Calculations on the Σ3 (112)[1-10] symmetric tilt CSL boundary in CsCl-type RhAl with Al substituted by Ti (substitutional at the most compressed Al site, one solute per 0.87 nm²) with r²SCAN (remark: not checked against measurements) yield an impurity segregation energy with respect to a substitutional lattice site in bulk RhAl (negative if bound) of -0.23 eV.